Simulation summary

## K2UW3O12 (space group R-3m)
r2SCAN+U results
nearest neighbours (W–O): 1.92 Å
nearest neighbours (U–O): 2.17 Å
nearest neighbours (K–O): 2.80 Å

## K<sub>2</sub>ZnTiSe<sub>4</sub> (space group I-4, tetragonal)
r2SCAN+rVV10 results
nearest neighbours (Ti–Se): 2.39 Å
nearest neighbours (Zn–Se): 2.45 Å
nearest neighbours (K–Se): 3.21 Å

## NaGd<sub>2</sub>TaO<sub>6</sub> (space group P2<sub>1</sub>/c, monoclinic)
r2SCAN meta-GGA results
nearest neighbours (Ta–O): 1.97 Å
nearest neighbours (Na–O): 2.24 Å
nearest neighbours (Gd–O): 2.26 Å

## LaHfRh2 (space group Cmcm)
r2SCAN meta-GGA results
nearest neighbours (Hf–Rh): 2.69 Å
nearest neighbours (La–Rh): 2.93 Å

## Fe<sub>2</sub>IrPt<sub>8</sub> (space group C2/m, monoclinic)
r2SCAN meta-GGA results
nearest neighbours (Fe–Pt): 2.65 Å
nearest neighbours (Ir–Pt): 2.74 Å

## Sr3PtAu2 (space group Cmmm)
r2SCAN meta-GGA results
nearest neighbours (Sr–Pt): 3.19 Å
nearest neighbours (Sr–Au): 3.23 Å

## Pd<sub>4</sub>InAl<sub>3</sub> (space group R3, rhombohedral)
r2SCAN meta-GGA results
nearest neighbours (Pd–Al): 2.55 Å
nearest neighbours (Pd–In): 2.69 Å

## Ba<sub>3</sub>Zn<sub>2</sub>Sn<sub>3</sub> (space group Cmcm, orthorhombic)
r2SCAN meta-GGA results
nearest neighbours (Zn–Sn): 2.73 Å
nearest neighbours (Ba–Sn): 3.47 Å

## Y<sub>12</sub>Ni<sub>6</sub>P (space group Im-3, cubic)
r2SCAN meta-GGA results
nearest neighbours (Ni–Ni): 2.40 Å
nearest neighbours (Y–Ni): 2.62 Å
nearest neighbours (Y–P): 3.44 Å

## CsHgPu2Cl8 (space group P2/m)
r2SCAN+rVV10 results
nearest neighbours (Pu–Cl): 2.57 Å
nearest neighbours (Hg–Cl): 3.42 Å
nearest neighbours (Cs–Cl): 3.44 Å

## ZrAu<sub>6</sub>Zn<sub>5</sub> (space group Cmmm, orthorhombic)
r2SCAN meta-GGA results
nearest neighbours (Au–Zn): 2.68 Å
nearest neighbours (Zr–Au): 2.84 Å

## BaSn<sub>2</sub>Bi (space group Cmcm, orthorhombic)
r2SCAN+rVV10 results
nearest neighbours (Sn–Sn): 2.88 Å
nearest neighbours (Sn–Bi): 3.16 Å
nearest neighbours (Ba–Sn): 3.64 Å

## CuAu<sub>6</sub>Zn<sub>2</sub> (space group P4<sub>2</sub>/mnm, tetragonal)
r2SCAN meta-GGA results
nearest neighbours (Cu–Au): 2.64 Å
nearest neighbours (Au–Zn): 2.72 Å

## Y<sub>2</sub>PtGe<sub>2</sub> (space group C2/m, monoclinic)
r2SCAN meta-GGA results
nearest neighbours (Pt–Ge): 2.52 Å
nearest neighbours (Y–Pt): 2.99 Å
nearest neighbours (Y–Ge): 3.01 Å

## MgCrO3 (space group P-1)
r2SCAN+U results
nearest neighbours (Cr–O): 1.81 Å
nearest neighbours (Mg–O): 2.02 Å

## TlCu2F8 (space group I422)
r2SCAN meta-GGA results
nearest neighbours (Cu–F): 1.82 Å
nearest neighbours (Tl–F): 2.26 Å